{"compound": "tetragonal FeCoPt₄Ni₄", "space_group": "P4mm", "method": "GGA-PBEsol", "cell volume per atom [Å^3/atom]": 13}
{"compound": "cubic Rb₂OsF₆", "space_group": "Fm3̄m", "method": "LDA", "electronic density of states near the Fermi level (within about 0.2 eV) [states/eV per atom]": 0.883, "spin polarization around the Fermi energy [%]": -100, "largest single-site spin moment (m_max) [μ_B]": 1.530}
{"compound": "tetragonal Ca₂Zn₃GaGe₄", "space_group": "P4̄m2", "system": "Zn_Ge[0] defect (site 3 of 3), 30-atom cell", "method": "r²SCAN", "average outward displacement of the defect's nearest neighbors [Å]": -0.070, "maximum atomic displacement in the host lattice [Å]": 0.110}
{"compound": "hexagonal Ga₂AlN₂P", "space_group": "P6₃mc", "system": "Si_P defect, 1 in 6", "method": "r2SCAN+SOC", "remark": "doubtful: it includes the strain energy of another functional's geometry", "substitutional energy [eV]": 1.6}